DFT results

When Ni3CoSe8 (space group #12) is calculated with r2SCAN+rVV10, the 450 nm reflectance is 58 %, the 550 nm reflectance is 57 %, the 633 nm reflectance is 58 % and the 650 nm reflectance is 58 %.
We ran r2SCAN on BaMgAg2Zn2 (space group P-3m1) and found that its ⟨q_Bader⟩(Ba) is 1.25 e, its ⟨q_Bader⟩(Mg) is 1.53 e, its ⟨q_Bader⟩(Ag) is -1.02 e and its ⟨q_Bader⟩(Zn) is -0.37 e.
We ran r2SCAN on Ce2Ni21B6 (space group #225) and found that its g(EF) is 0.75 per eV per atom.
We ran r2SCAN on D019 MgCd3 and found that its volume-normalized absorption cross section of a small nanosphere in water (400–700 nm) is 4.9 μm²/μm³ and its volume-normalized absorption cross section of a small nanosphere in water (700–1350 nm) is 1.2 μm²/μm³.